Computed values

[ωB97M-V/SMD//B3LYP-D4] first intermediate of H₂O₂-mediated aqueous oxidation of the Al-As bond in AlCl₂(H₂O)-AsH₂, a cluster representing AlAs, 3 further explicit waters, etchant at 1 mol/L, multistep oxidation; at this point: with the bond whole and no new group other than water on the metal: Al-As Wiberg bond order (bond to the leaving group) = 0.37, intrinsic atomic orbital charge on the central Al = 1.12 e, intrinsic atomic orbital charge on the leaving As = 0.26 e